- monoclinic Ba2GeAsN [P2_1/m, monoclinic]: r2SCAN with spin–orbit coupling valence spin splitting 0.00 meV, valence spin splitting coefficient α 0.00 eV Å, conduction spin splitting 0.00 meV, conduction spin splitting coefficient α 0.00 eV Å
- hexagonal rubidium potassium silver phosphide (Rb2K3AgP2) [P6_3/mmc, hexagonal]: r2SCAN with spin–orbit coupling valence spin splitting 0.00 meV, valence spin splitting coefficient α 0.00 eV Å, conduction spin splitting 0.00 meV, conduction spin splitting coefficient α 0.00 eV Å
- monoclinic magnesium tin iodide (MgSnI4) [C2/m, monoclinic]: r2SCAN with spin–orbit coupling valence spin splitting 0.00 meV, valence spin splitting coefficient α 0.00 eV Å, conduction spin splitting 0.00 meV, conduction spin splitting coefficient α 0.00 eV Å
- monoclinic C4H8Cl2O [C2/c, monoclinic]: r2SCAN with spin–orbit coupling valence spin splitting 0.00 meV, valence spin splitting coefficient α 0.00 eV Å, conduction spin splitting 0.00 meV, conduction spin splitting coefficient α 0.00 eV Å
- Rb3NaCr2O8 [P-3m1]: r2SCAN with spin–orbit coupling valence spin splitting 0.00 meV, valence spin splitting coefficient α 0.00 eV Å, conduction spin splitting 0.00 meV, conduction spin splitting coefficient α 0.00 eV Å
- triclinic C7H10I2N2OSe [P-1, triclinic]: r2SCAN with spin–orbit coupling valence spin splitting 0.00 meV, valence spin splitting coefficient α 0.00 eV Å, conduction spin splitting 0.00 meV, conduction spin splitting coefficient α 0.00 eV Å
- monoclinic SrTiGe2O7 [C2, monoclinic]: r2SCAN with spin–orbit coupling valence spin splitting 0.00 meV, conduction spin splitting 18 meV
- cubic Cs3Sb [Fm-3m, cubic]: r2SCAN with spin–orbit coupling valence spin splitting 0.00 meV, valence spin splitting coefficient α 0.00 eV Å, conduction spin splitting 0.00 meV, conduction spin splitting coefficient α 0.00 eV Å
- LiHfNiGa [F-43m]: r2SCAN with spin–orbit coupling valence spin splitting 89 meV, conduction spin splitting 0.00 meV
- orthorhombic mercury sulfide (HgS) [Fddd, orthorhombic]: r2SCAN with spin–orbit coupling valence spin splitting 0.00 meV, valence spin splitting coefficient α 0.00 eV Å, conduction spin splitting 0.00 meV, conduction spin splitting coefficient α 0.00 eV Å
- SrIn2Te2Se2 [Cccm]: r2SCAN with spin–orbit coupling valence spin splitting 0.00 meV, valence spin splitting coefficient α 0.00 eV Å, conduction spin splitting 0.00 meV, conduction spin splitting coefficient α 0.00 eV Å
- triclinic Cs4Re6(CN)4S9 [P-1, triclinic]: r2SCAN with spin–orbit coupling valence spin splitting 0.00 meV, valence spin splitting coefficient α 0.00 eV Å, conduction spin splitting 0.00 meV, conduction spin splitting coefficient α 0.00 eV Å